DFT results

LAK on r2SCAN geometries gives an O atom (neighbours Zn at 2.00 Å (which has 4 O), Zn at 2.01 Å (5 O), Zn at 2.07 Å (4 O), In at 2.18 Å (5 O); 2.35 Å from the defect) at interstitial H (charge 0; as H on metal; nearest metals Zn at 1.7 Å, Zn at 1.7 Å, Ga at 2.8 Å, In at 3.1 Å and In at 3.2 Å) in melt-quenched amorphous InGaZnO4 (quench rate 3 K/ps) (remark: a learned potential made the glass; the structure isn't a minimum in HSE06; this form is never the stable one in HSE06) a s contribution to the local spin moment in the PAW sphere of 0.006 electrons and an α minus β p-electron population in the atom's PAW sphere of 0.161 electrons.